- B2 GdCd: DFT (r2SCAN) bulk modulus B 57 GPa
- cubic NaRh3O4 in Pm-3n: DFT (PBE) net spin moment 0.21 μ_B/atom